When an ordered monolayer of the carboxylic acid C7H5F9O2 (R-COOH → RCOO* + H*, R = 1H,1H,2H,2H-perfluorohexyl, H* on a surface anion) on bare TiO2(110) in the rutile structure is calculated with rev-vdW-DF2 (remark: not checked against measurements; sensitive to the slab's thickness; a small difference, which magnifies errors), the reaction energy ΔEr per molecule inserted into the monolayer (from 2.09 to 2.61 molecules/nm², negative if downhill) is -2.0 eV. We ran optB86b-vdW on r2SCAN geometries on vacancy-mediated migration of magnesium in TaB2 [P6/mmm, #191] (substituting for Ta, as a complex with a vacant Ta site) (remark: not checked against measurements; a structure wasn't relaxed in its final electronic state; activation energies built on it missed their lab check) and found that its barrier to migration parallel to the (001) plane is 6.38 eV, its upper bound on the barrier to 3D long-range migration, Em is 8.55 eV and its maximum saddle-point energy of the dopant-moving jumps, with the lowest dopant–vacancy pair as zero is 2.88 eV. We ran RPBE on the Cu-Cu contact between fcc (111) faces with interfacial O at 28.6 at/nm² (bottom-up stacking order, aligned close-packed rows, the two electrodes twinned with respect to each other) (remark: the same calculation in r2SCAN missed its lab check; an idealized interface; the parted faces rebuild; a lower structure may exist) and found that its work of separation W_sep at the weakest plane is 0.43 J/m^2. We ran rev-vdW-DF2 on solid Pb(C9H16NS2)2 (C9H16NS2 has SMILES CCN(C(=S)[S-])C1CCCCC1) (P-1 molecular crystal with 2 formula units in the primitive unit cell) (remark: this method missed its lab check on differences between like compounds; melting and decomposition are ignored; this method overstates metal-organics' vapor pressures, on average over tenfold; this functional's sublimation energies depend on the pseudopotentials) and found that its decimal logarithm of the saturated vapour pressure in Pa at 25 °C is -15.2, its decimal logarithm of the saturated vapour pressure in Pa at 275 °C is 0.5, its decimal logarithm of the saturated vapour pressure in Pa at 325 °C is 2.0, its decimal logarithm of the saturated vapour pressure in Pa at 375 °C is 3.3 and its T_sub(P_vap = 1 Torr) is 602 K. We ran rev-vdW-DF2//r2SCAN+rVV10 on the reaction WF5* → WF4* + F* (further dissociation; following WF6 → WF5* + F*; the grafted W is bonded to four Ta of the surface) on adsorbate-free Ta(110) (A = 1.23 nm² per surface cell) (remark: not checked against measurements; its electronic state is in doubt; the starting surface has a lower form) and found that its barrier height is 0.21 eV. When the Si2H6* → 2 SiH3* step on the Si-terminated NiSi2(111) surface at a precoverage of 1.7 PF3 per nm² (in-plane cell area 1.15 nm²) is calculated with harmonic transition-state theory on rev-vdW-DF2 (remark: this method missed its lab check on clean surfaces' barriers; only an estimate, as no saddle converged), the log10 of the forward rate constant in s⁻¹ at 200 °C is 3.9, the log10 of the forward rate constant in s⁻¹ at 300 °C is 5.2, the log10 of the forward rate constant in s⁻¹ at 400 °C is 6.1 and the log10 of the reactive sticking coefficient at 300 °C, neglecting site blocking by the layer is -6.4. When polar o-HfO2 co-doped on the cation sublattice with Sc (12.5%) and W (6.25%) (stress-free, Hf26Sc4W2O64 SQS supercell, one configuration) is calculated with DFT (r2SCAN) (remark: not checked against measurements), the one third of the trace of the optical dielectric tensor is 4.84. When an N atom (bonded to 2 C and Al; accepting an H bond from O) of intact adsorbed Al(NMe2)3 on amorphous HfO2 with 6.7 OH groups/nm² (adsorbate coverage of 0.84 per nm²) is calculated with HSE06 ΔSCF on r2SCAN+rVV10 geometries (remark: not checked against measurements; one small patch, and a learned potential made the glass; at best metastable, as a reacted form is lower), the ΔEB(N 1s) relative to N bonded to 2 C and Al in Al(NMe2)3(g) is -0.53 eV. When a pair of neutral Os and Tl atoms in vacuum (state: lowest found, energy reference: free atoms) is calculated with scalar-relativistic PBE0 (remark: not checked against measurements; lacks spin-orbit coupling, which matters here), the energy relative to the separated atoms at R = 2 Å is 2.951 eV, the energy relative to the separated atoms at R = 2.2 Å is -0.324 eV and the energy relative to the separated atoms at R = 2.4 Å is -1.712 eV. We ran DFT-PBEsol on the band of the bend of OH bonded to Si (the higher in wavenumber of 2 such; one mode per cell) at the reacting site before the step O-Hf(C5H5)2Cl* + H2O → O-Hf(C5H5)2(OH)* + HCl (earlier: HfCp2Cl2 binds at O-H and loses Cl as HCl) on α-cristobalite SiO2(101) with 4.9 single silanols per nm² (1.6 nm² cell) (remark: not checked against measurements; rough, from few k-points) and found that its in-plane IR intensity per cell (x + y) is 33 km/mol. We ran DFT (r2SCAN) on an In atom (bonded to 5 O; to 6 O without the defect; 3.61 Å from the defect) at an O vacancy (charge +2; the missing O was bonded to 2 In and 2 Ga; nearest metals Ga at 2.2 Å, Ga at 2.3 Å, In at 2.3 Å, In at 2.4 Å and Ga at 3.6 Å) in amorphous ternary oxide containing indium and gallium in a mole ratio of 3 to 1 (remark: such values missed their lab check, which had only other elements; a learned potential made the glass) and found that its indium-115 quadrupolar coupling C_Q is 297 MHz and its η (EFG) is 0.22. When a pair made of germanium on a lattice site and zinc on a lattice site in diamond cubic Si (total spin moment of 1 μB in the -1 charge state and 0 μB in the -2 charge state) is calculated with HISS (remark: this method missed its lab check), the (-/2-) defect level above the top of the valence band is 0.86 eV and the (-/2-) defect level below the bottom of the conduction band is 0.56 eV. We ran RPBE on r2SCAN geometries on vacancy-mediated migration of rhenium in Ti3SiC2 [P63/mmc, #194] (substituting for Si, as a complex with a vacant Si site) (remark: the same calculation in r2SCAN missed its lab check) and found that its Ea for diffusion at constant cv is 0.94 eV. We ran hybrid DFT (HSE06) on Al on Mg's site next to a vacancy of Mg in MgO [Fm-3m] (charge 0, spin 1/2, about Cs symmetry, nucleus: O with 5 Mg at 2.00 to 2.07 Å, 3.05 Å from the atom with the most spin, mean of 2 alike) (remark: HSE06, which gave the structure, may spread the hole too far; its structure isn't quite that of the measured centre) and found that its ¹⁷O A-tensor eigenvalue of smallest magnitude is 2.32 MHz, its principal component of A(¹⁷O) with the second-largest magnitude is 2.33 MHz, its principal component of A(¹⁷O) with the largest absolute value is -16.0 MHz and its core contribution to the ¹⁷O Fermi contact term is 4.99 MHz. When Nb on Si's site at the C core of the basal 90° Shockley partial in SiC [P63mc] (4H polytype, Burgers vector 1/3⟨1-100⟩, line along ⟨11-20⟩, glide plane (0001), core structure: glide set, with the single-period reconstruction, one defect per 12.3 Å of line) is calculated with DFT (r2SCAN) (remark: this method missed its lab check in Si), the segregation energy from the bulk (charge state +1) to the dislocation core (charge state 0), Fermi level at mid-gap, sign chosen so that positive means attraction is 1.81 eV, the binding energy to the dislocation in charge state +1 (positive = attractive) is 1.46 eV, the binding energy to the dislocation in charge state 0 (positive = attractive) is 2.29 eV and the binding energy to the dislocation in charge state -1 (positive = attractive) is 3.44 eV. When a bilayer of GaSe-type In2SSe (S-In-In-Se from the bottom) on InSe with its upper layer shifted 5/6 of the cell's long diagonal from AbbA AccA stacking (sites lettered from the bottom, anions in capitals, strained to a common lattice, AbbA BaaB is at 1/3) is calculated with r2SCAN+rVV10 (remark: not checked against measurements), the energy relative to AbbA BaaB stacking is 58.25 meV per unit cell, the distance from the top atomic plane of the lower layer to the bottom atomic plane of the upper layer is 3.503 Å and the Δφ (electrostatic potential in vacuum, above minus below) is 173.5 mV.